Calculated properties

- molecular N2 at an interstitial site in a-In-Zn-O (In:Zn atomic ratio 1:1), charge 0, as an N2 molecule, with N bonded to no metal, and N bonded to Zn at 2.49 Å: r2SCAN (remark: a learned potential made the glass) N-N bond length 1.096 Å, highest harmonic wavenumber of the defect's atoms, with the host held 2363 cm-1, mean Bader charge of that N -0.06 e
- CH2C(O)CHO/Cu(111): optB88-vdW//rev-vdW-DF2 (remark: the same calculation in rev-vdW-DF2 missed its lab check) formation energy (against CH4(g), H2O(g) and H2(g)) 4.40 eV
- the reaction AlCl3* → AlCl2* + Cl* on Al/Rh-terminated RhAl(110): rev-vdW-DF2 (remark: it probably has a faster way to split) Al-Cl distance in the transition state (breaking bond) 2.92 Å, magnitude of the transition state's imaginary frequency (rigid slab) 7 cm-1, net Bader charge on the adsorbate in the transition state -0.14 e, zero-point correction to the forward barrier -0.01 eV
- ZrO2 in the polar orthorhombic Pca2_1 structure with Ge replacing 6.25% of the cations, the dopants filling adjacent (001) cation planes of the polar phase in turn, stress: 0, cell: Zr30Ge2O64, polarization switching: homogeneous, path: via tetragonal: r²SCAN+rVV10 (remark: not checked against measurements) energy of the reversed state relative to the start, with the dopants left in place 0.0 meV per formula unit, spontaneous polarization (half the charge switched along c) 41.7 μC/cm²
- gas-phase reaction SnCl3Br → SnCl3 + Br: r²SCAN-D4//PBE0-D3(BJ) bond dissociation enthalpy at 298 K 288.1 kJ/mol
- a-InGaZnO4, Zn atom (bonded to 4 O at 1.93 to 2.07 Å), defect-free quenched configuration #6: LAK on r²SCAN geometries (remark: such values missed their lab check; a learned potential made the glass) quadrupole coupling C_Q of ⁶⁷Zn 19.8 MHz
- Ta on Zr's site in free-standing monolayer 1T-ZrSe2: rev-vdW-DF2 (remark: such values missed their lab check) transition level above valence band (+1/0) 0.26 eV, transition level below conduction band (+1/0) 0.20 eV, transition level relative to the vacuum level (+1/0) -5.50 eV
- Al3Sc (Pm-3m), suspended (111)-oriented film, 0.47 nm in thickness,, at 300 K, for charge transport in the [10-1] direction in a slab of 2 atomic planes: PBEsol on rescaled r²SCAN geometries (remark: not checked against measurements) ballistic conductance per width (Fermi level shifted by -0.2 eV) 5.79 G₀/nm, ballistic conductance per width (Fermi level shifted by -0.1 eV) 5.37 G₀/nm, ballistic conductance per width (Fermi level shifted by +0.1 eV) 4.96 G₀/nm, ballistic conductance per width (Fermi level shifted by +0.2 eV) 4.55 G₀/nm
- (101) surface of α-cristobalite SiO2 with 4.9 Q³ silanols/nm², band of the O-H stretch of OH bonded to Si (the higher in wavenumber of 2 such; one mode per cell) at the reacting site after the step O-H* + SiH2I2 → O-SiH2I* + HI, slab model with a cell area of 1.6 nm²: PBEsol (remark: such values missed their lab check in r2SCAN+rVV10; the product may have lower forms) harmonic wavenumber 3735 cm-1
- o-HfO2 (Pca2_1), migration of the nickel interstitial, path: the lowest for long-range travel along one line, charge 0: HSE06 (remark: not checked against measurements) migration barrier 0.94 eV, migration volume (positive if pressure raises the barrier) 5.0 Å³, slope of the migration barrier with tensile biaxial strain in the (001) plane -127 meV/%, slope of the migration barrier with tensile strain under uniaxial stress along [100] -86 meV/%
- WOCl4 bound to hydroxylated α-Al2O3(0001), areal density of bridging OH 15.3/nm², associative (non-dissociative) adsorption at 0.73 nm⁻²: rev-vdW-DF2//r²SCAN+rVV10 (remark: not checked against measurements; a bond of the surface opens) adsorption energy (negative if bound) -0.98 eV
- gas-phase dissociative ionization e⁻ + AlCl3(NHMe2) → AlCl2(NHMe2) + Cl⁺ + 2 e⁻: PBE0-D3(BJ)//ωB97X-D3(BJ) (remark: not checked against measurements) thermochemical threshold energy at 0 K 18.23 eV